Calculations on Ba3Pd3In8 in Immm with r2SCAN yield a reflectivity at 450 nm of 57 %, a reflectivity at 550 nm of 55 %, a reflectivity at 633 nm of 57 % and a reflectivity at 650 nm of 58 %. Calculations on Hf$_{6}$In$_{2}$Pt in P$\bar{6}$2m, no. 189 with r2SCAN yield a reflectivity at 450 nm of 50 %, a reflectivity at 550 nm of 49 %, a reflectivity at 633 nm of 50 % and a reflectivity at 650 nm of 50 %.